- CuGaSi2As4 [I-4]: DFT (r2SCAN) theoretical density 4.83 g/cc, ΔE vs. competing phases -13 meV per atom, cohesive energy (E_coh) 3.65 eV atom⁻¹
- BiGe2O6 [P-31m], element: Bi: DFT (r2SCAN) mean screening shift of the Bi 4f7/2 core level 0.14 eV
- Sc3Ru3RhSn [R-3m]: DFT (r2SCAN) enthalpy of formation -0.73 eV atom⁻¹
- CaIn2O4 [Fd-3m], temperature: 300: DFT (r2SCAN) maximum directional lattice thermal conductivity at 300 K from the Boltzmann transport equation with r2SCAN 14.62 W/m·K, isotope-pure κ_ph at T = 300 K, averaged over directions (BTE, r2SCAN) 14.69 W/m·K, relative weight of four-phonon processes in the scattering of heat-conducting phonons at 300 K (r2SCAN Boltzmann transport) 3.7 %, r2SCAN BTE mean free path Λ_50 at 50% thermal conductivity accumulation at 300 K 144.3 nm, κ_lat along the a axis at 300 K from the phonon Boltzmann equation in r2SCAN 14.62 W/m·K, κ_lat,b (300 K, BTE, r2SCAN) 14.62 W/m·K
- CrZrSbO6 [P-31c], (11-20) surface: r²SCAN+U surface energy γ 1.58 J/m²
- rock-salt CoO [Fm-3m]: r²SCAN+U enthalpy of formation -1.23 eV atom⁻¹; vs experiment: formation enthalpy = -237.9 kJ/mol
- Ge5Si7As2 [P3m1], temperature: 300: HSE06+D3 lattice thermal conductivity (LTC) along the highest-LTC direction, HSE06-BTE, 300 K 67.24 W/m·K, directionally averaged lattice thermal conductivity κ_L of the isotopically pure crystal at 300 K from the HSE06 phonon BTE 56.25 W/m·K, τ_4ph⁻¹/τ_tot⁻¹ for heat-carrying phonons at T = 300 K (HSE06, Boltzmann equation) 7.9 %, MFP below which phonons contribute 50% of κ_lat at 300 K (HSE06, BTE) 248.7 nm, lattice thermal conductivity κ_a at 300 K (Boltzmann transport, HSE06 hybrid functional) 67.24 W/m·K, phononic thermal conductivity κ_ph parallel to the crystallographic b axis at 300 K from the BTE at the HSE06 level 67.24 W/m·K
- Ca3GaO [Pm-3m]: DFT (r2SCAN) maximum on-site magnetic moment 0.22 Bohr magnetons, saturation magnetisation μ_0M_s 0.00 T, abs((N_↑ − N_↓)/(N_↑ + N_↓)) at E_F 0.00 %, ferromagnetic stabilization energy relative to the lowest competing magnetic order -12.4 meV per magnetic atom
- WMoO6 [P-1]: DFT (r2SCAN) total magnetic moment per atom 0.00 μ_B/atom
- eta-Ta2N3: DFT (r2SCAN) v_F (rms) 3.18 10⁵ m/s, a-axis plasma frequency 2.51 eV, plasma frequency ω_p along b 3.37 eV, Drude plasma frequency for E ∥ c 1.78 eV
- Cs3LiF4 [R-3c]: r²SCAN+rVV10 V/N 22.5 Å^3/atom
- MgNi [Pm-3m], (110) surface: DFT (r2SCAN) work function φ 4.04 eV